## gadolinium hafnium tantalum oxide (GdHf6TaO16) (space group P1)
DFT-r2SCAN results
remark: the magnetic order is undecided
max. atomic moment: 6.83 μB
volume magnetization μ0M: 0.29 T
energy advantage of parallel spin alignment over the best alternative arrangement: 0.0 meV per magnetic atom

## chromium zirconium vanadium nitride (CrZr2VN4) (space group P63/mmc)
DFT-r2SCAN results
max. atomic moment: 2.18 μB
volume magnetization μ0M: 0.14 T
absolute spin polarisation at the Fermi level: 77 %
energy advantage of parallel spin alignment over the best alternative arrangement: -21 meV per magnetic atom

## CoSn3 (space group Cmmm)
DFT-r2SCAN results
max. atomic moment: 1.29 μB
volume magnetization μ0M: 0.18 T
absolute spin polarisation at the Fermi level: 9 %
energy advantage of parallel spin alignment over the best alternative arrangement: 11 meV per magnetic atom

## bismuth copper zirconium oxide (Bi16CuZr15O56) (space group P1)
DFT-r2SCAN results
remark: the magnetic order is undecided
max. atomic moment: 0.53 μB
volume magnetization μ0M: 0.01 T

## nickel aluminum vanadium oxide (NiAl3V4O16) (space group P-1)
r2SCAN+U results
remark: the magnetic order is undecided
max. atomic moment: 1.00 μB

## ZrRuSe (space group P4/nmm)
DFT-r2SCAN results
remark: the magnetic order is undecided
max. atomic moment: 0.64 μB
volume magnetization μ0M: 0.11 T
absolute spin polarisation at the Fermi level: 2 %
energy advantage of parallel spin alignment over the best alternative arrangement: 0.4 meV per magnetic atom

## barium iridium oxide (BaIr2O6) (space group P63/mcm)
DFT-r2SCAN results
max. atomic moment: 0.40 μB
volume magnetization μ0M: 0.00 T
energy advantage of parallel spin alignment over the best alternative arrangement: -12 meV per magnetic atom

## CeCu4Ag intermetallic (space group F-43m)
DFT-r2SCAN results
remark: the magnetic order is undecided
max. atomic moment: 0.76 μB
volume magnetization μ0M: 0.10 T
absolute spin polarisation at the Fermi level: 36 %
energy advantage of parallel spin alignment over the best alternative arrangement: 3 meV per magnetic atom